Computed values

CdZnSeS in Pca2_1, No. 29 by r2SCAN+rVV10 → shear modulus 22 GPa, E-modulus 59 GPa
V-Ir-Al compound V3IrAl2 in P6/mmm, No. 191, (10-10) surface by PBEsol → workfunction 4.42 eV
ordered Na1.5Li0.5O in P-1, No. 2 by r²SCAN → formation energy -1.47 eV per atom
LuHf23TaSi7O64 in Cm by a learned potential, on a structure that the potential relaxed and DFT didn't → mean atomic volume of the structure optimised with a machine-learned potential and not with DFT 10.54 Å³ per atom, MLFF formation energy E_form of the MLFF-optimised structure without DFT re-optimisation -3.676 eV per atom, ΔE_MLIP vs. competing phases (MLIP-relaxed, not DFT-relaxed) 73 meV per atom
Hg2Cd3SeS4 in I-4m2 by HSE06 → calculated lowest direct bandgap 1.04 eV
calcium yttrium aluminum oxide Ca16Y31AlO64 in R-3m, No. 166 by r²SCAN → formation energy -3.61 eV per atom
hafnium iron silicide HfFe8Si4 in Immm, No. 71 by r²SCAN → net magnetic moment μ 0.00 Bohr magnetons per atom
lanthanum molybdenum oxide La2Mo2O9 in P1, No. 1, Zr(La) defect by the study of a defect in HSE06 (with r2SCAN's lattice and size correction) → acceptor transition level of the defect above the valence band maximum (HSE06) 3.51 eV, deepest defect level from the nearest band edge (HSE06) 0.94 eV, EC − ED for Zr (HSE06) 0.94 eV
RaO in F-43m by HSE06 → calculated VBM–CBM gap 2.64 eV
V-Cu compound VCu in P4/nmm, No. 129, (110) surface by r²SCAN → E_surf 2.01 J m-2
RhPd3ZnIn3 in R-3m by r²SCAN → net magnetic moment μ 0.00 Bohr magnetons per atom
thorium osmium phosphide ThOs2P2 in I4/mmm, No. 139 by r2SCAN+rVV10 → bulk modulus K 164 GPa
ordered Mg0.75Hg0.25Se in I-42m, No. 121 by derived from HSE06, and from the study of doping limits (r2SCAN+rVV10, against HSE06's band edges) → energy difference between the n-type and p-type doping limits 2.13 eV
Ti3W2C4N in R-3m by r²SCAN → net magnetic moment μ 0.00 Bohr magnetons per atom
aluminum tin oxide Al4SnO8 in P-1, No. 2 by r²SCAN → crystallographic density Dx 4.35 g/cm3, energy relative to competing phases 113 meV per atom, E_coh 5.97 eV per atom
rock-salt SrO in Fm-3m, No. 225 by r²SCAN → crystallographic density Dx 5.01 g/cm3, energy relative to competing phases -830 meV per atom, E_coh 5.29 eV per atom [lab value: density = 5.1 g/cm³ (rock-salt), cohesive energy = 239.8 kcal/mol (atomization energy per formula unit)]